formula	symmetry	case	method	remark	σ_true at 25% tensile strain [GPa]	σ_true at 27.5% tensile strain [GPa]	σ_true at 30% tensile strain [GPa]
RhAl	Pm-3m	stretched along [110], otherwise unconstrained	RPBE	past the first instability in r2SCAN	28.3	27.9	27.2